First-principles data

1. Mn2P5O16 in P2/c, No. 13: a learned potential, on slabs that it relaxed and DFT didn't mean surface energy of the equilibrium shape, from slabs that a learned potential relaxed and DFT didn't 0.72 J/m², share of the equilibrium shape on its main form of face, from slabs that a learned potential relaxed and DFT didn't 37 %, flatness of the equilibrium shape, from slabs that a learned potential relaxed and DFT didn't 1.09, elongation of the equilibrium shape, from slabs that a learned potential relaxed and DFT didn't 1.14, sphericity of the equilibrium shape, from slabs that a learned potential relaxed and DFT didn't 0.89
2. 8H-SiC in P63mc, No. 186, temperature: 300, carriers: holes, doping: 19: AMSET in r²SCAN Seebeck coefficient with 10¹⁹ holes per cm³ at 300 K by AMSET 411 μV/K
3. (11-20)-oriented K2HfO3 surface in P63/mcm, No. 193: r²SCAN+rVV10 semilocal electron affinity -0.96 eV, semilocal ionisation energy 3.94 eV
4. TbPtSn in P-62m, No. 189: r²SCAN volume 22 Å³/atom
5. Cu4Be in I4/mmm, No. 139: r²SCAN bulk modulus 160 GPa
6. (1 0 3)-oriented NdCo2Ge2 surface in I4/mmm, No. 139: r²SCAN work function 4.1 eV
7. Pb8MnGe7F48 in P-1, No. 2: PBE0 (remark: the magnetic order is undecided) net magnetic moment 0.0 μB/atom
8. Hf2MoIn in Fm-3m, (110) surface: r²SCAN work function 4.5 eV
9. In2TeO6 in P321, No. 150, neutral O monovacancy, O-rich conditions: r²SCAN formation energy 3.2 eV
10. Zr2TaCo2 in I4/mmm, No. 139: revTPSS net magnetic moment 0.0 μB/atom
11. RaCa2O3 in P-3m1, No. 164: r²SCAN elongation of the equilibrium shape 1.125, flatness of the equilibrium shape 1, share of the equilibrium shape on its main form of face 80 %, mean surface energy of the equilibrium shape 0.41 J/m², formation energy of a 5 nm particle -2.804 eV per atom, sphericity of the equilibrium shape 0.86
12. Ca4Zr4Ge7BO28 in P1, No. 1: HSE computed band gap 2.3 eV